Simulation summary

PBEsol on HSE06 geometries run on wurtzite ZnO (P63mc), Re on Zn's site, charge +2, spin 3/2, about Cs symmetry, nucleus: Zn with 4 O at 1.96 to 2.07 Å, 3.47 Å from the atom with the most spin, mean of 2 alike (remark: another electronic state than HSE06's; the isotropic part lacks core polarization) finished: isotropic part of the zinc-67 hyperfine coupling = 7.01 MHz, ⁶⁷Zn dipolar hyperfine coupling T (A∥ = a_iso + 2T) = 0.35 MHz